Computed values

A neutral Ca-on-Zn antisite defect (CaZn) in ZnNiCaSr (R3m) (relative to the pure elements, supercell of 28 atoms) was studied in r²SCAN, where its ΔE_f equals 1.72 eV. Within TPSS, a neutral missing Tc atom (VTc) in TcCaF6 (Fm-3m) (relative to the pure elements, supercell of 32 atoms) (remark: doubtful: it includes the strain energy of another functional's geometry) is found to have a ΔE_f of 11.79 eV. Within PBEsol, a neutral missing Cr atom (VCr) (site 2 of 2) in Cr2CaSrO8 (I-4m2) (relative to the pure elements, supercell of 36 atoms) is found to have a ΔE_f of 15.33 eV. Within PET-MAD-S 1.6 (machine-learned potential), a neutral Ti-on-Nb antisite in TiNbC (R-3m) (24-atom cell, from the pure elements) is found to have a ΔE_f of -0.27 eV. A neutral Hg-on-Zn antisite in Cd2HgZnS4 (Pmm2) (32-atom cell, from the pure elements) was studied in LDA (remark: doubtful: it includes the strain energy of another functional's geometry), where its ΔE_f equals 1.07 eV. Within PET-OMat-S (machine-learned potential), a neutral Si-on-Te antisite in a sheet of Si2Te3 (30-atom cell, Si-rich) is found to have a ΔE_f of 1.42 eV. Within r²SCAN+rVV10, a neutral missing F atom (VF) in SnMn2F6 (P-31m) (relative to the pure elements, supercell of 27 atoms) is found to have a ΔE_f of 5.24 eV. Within PET-OMat-S (machine-learned potential), a neutral missing Cl atom (VCl) in cubic MgRbCl3 (relative to the pure elements, supercell of 40 atoms) is found to have a ΔE_f of 3.56 eV. Within MACE-MPA-0 (machine-learned potential), a neutral Ga-on-B antisite (site 2 of 3) in Ga3AlB4N8 (Cm) (32-atom cell, from the pure elements) (remark: doubtful: it includes the strain energy of another functional's geometry) is found to have a ΔE_f of 1.87 eV. A neutral Ga-on-Ti antisite defect (GaTi) in Ga2PtRhTi2 (P-6m2) (relative to the pure elements, supercell of 36 atoms) was studied in PBEsol, where its ΔE_f equals 1.31 eV. A neutral missing Cu atom (VCu) in CuNiScMg (F-43m) (relative to the pure elements, supercell of 32 atoms) was studied in PET-OMat-S (machine-learned potential), where its ΔE_f equals 0.59 eV. A neutral missing Ti atom (VTi) in Nb2TiZrN4 (P3m1) (relative to the pure elements, supercell of 32 atoms) was studied in PBEsol, where its ΔE_f equals 4.17 eV.